DFT results

Q: What does PBEsol, for the best-conducting or the mean polarisation give for VS2 in P-3m1 (wavelength: 633, thickness: 200)?
A: The energy of the lowest plasmon for the best-conducting or the mean polarisation is 7.74 eV.

Q: What does r2SCAN, for the best-conducting or the mean polarisation give for Au4Mg7Li5 in P-43m?
A: The energy of the lowest plasmon for the best-conducting or the mean polarisation is 2.79 eV.

Q: What does PBEsol, for the best-conducting or the mean polarisation give for L21 InPd2Sc (wavelength: 633, thickness: 10)?
A: The energy of the lowest plasmon for the best-conducting or the mean polarisation is 11.90 eV.

Task: estimate the r2SCAN+rVV10, for the best-conducting or the mean polarisation result for PdTe3Se2 in P-3m1 (remark: above a zero of ε1 at 0.49 eV that is too damped to count).
Answer: energy of the lowest plasmon for the best-conducting or the mean polarisation 5.70 eV

Q: What does r2SCAN, for the best-conducting or the mean polarisation give for AgMgSb in F-43m?
A: The energy of the lowest plasmon for the best-conducting or the mean polarisation is 0.54 eV.

Task: estimate the PBEsol, for the best-conducting or the mean polarisation result for Th2SbTe in R-3m (wavelength: 800, thickness: 10) (remark: above a zero of ε1 at 1.83 eV that is too damped to count).
Answer: energy of the lowest plasmon for the best-conducting or the mean polarisation 14.54 eV

Q: What does r2SCAN+rVV10, for the best-conducting or the mean polarisation give for Ta4NaO6 in P4/mmm (remark: above a zero of ε1 at 0.93 eV that is too damped to count)?
A: The energy of the lowest plasmon for the best-conducting or the mean polarisation is 14.16 eV.

Q: What does r2SCAN+rVV10, for the best-conducting or the mean polarisation give for Al3Pt2Si in Pn-3m?
A: The energy of the lowest plasmon for the best-conducting or the mean polarisation is 2.66 eV.